HSE06 predicts that Pt on the Ti site (Pt_Ti) in rutile titanium(IV) oxide in P42/mnm, No. 136 (charge +2, spin 1, about C1 symmetry, nucleus: Pt with 6 O at 1.91 to 1.97 Å, part of the defect, 1.91 Å from the atom with the most spin) (remark: transition-metal guests' couplings missed their lab check; much of the isotropic part may be the PAW potential's error; the orbital term is left out, and may be large) has a platinum-195 hyperfine interaction principal value of least magnitude of -362 MHz, a ¹⁹⁵Pt principal hyperfine coupling constant (second largest in magnitude) of -538 MHz, a largest-magnitude principal value of the ¹⁹⁵Pt hyperfine tensor of -547 MHz and a core-polarization contribution to the isotropic ¹⁹⁵Pt hyperfine coupling of -501 MHz.